formula; space group; theory; remark; result
Cd2GeI6; R-3m, No. 166; r2SCAN; -; electronic permittivity by r2SCAN 5.65
Pt/Ir(111) at 170 °C and 1000 Pa; -; PBE; counted from water less hydrogen; energy of adsorbed O 1.79 eV